r2SCAN+U shifted to the HSE06 gap predicts that monoclinic F₂MnNiO₂ [P2/c] has a refractive index at 589 nm for light polarized at 19° to a of 2.09, an index of refraction for b-polarized light (589 nm) of 2.09 and a refractive index at 19° from [001] at a wavelength of 589 nm of 2.34.